r²SCAN with HSE06 band edges predicts that a F-site vacancy (VF) in ErMoO$_4$F (P2$_1$/c, #14) (remark: further charges may be stable) has a number of singly occupied orbitals in the +1 charge state of 0.00 and a number of singly occupied orbitals in the 0 charge state of 1.

r²SCAN with HSE06 band edges gives P substituting for N (PN) in beta-SrCN$_2$ a charge-state transition level (0/+1) referenced to the VBM of 1.04 eV and a charge-state transition level (0/+1) under the CBM of 3.34 eV.

r²SCAN+rVV10 predicts that a (1 0 0)-oriented orthorhombic CsCaI$_3$ surface (Pnma, #62) (terminated by 2 I, with Cs beneath) has an offset of occupied surface levels above the VB edge of 0.37 eV and a mean of the two principal surface stresses (tension positive) of 0.1 N/m.

r²SCAN+rVV10 gives KPuSnS$_3$ (P2$_1$/m, #11) a μ$_{0M}$ of 0.33 T.